Calculations on triclinic Zn2Sn2Bi2PAs (P1) with DFT-HSE06 (remark: doubtful: it includes the strain energy of another functional's geometry) yield an enthalpy of mixing ΔH_mix from the C2 end members Zn2Sn2P3As and Zn2Sn2Bi3As of 17.53 meV per atom.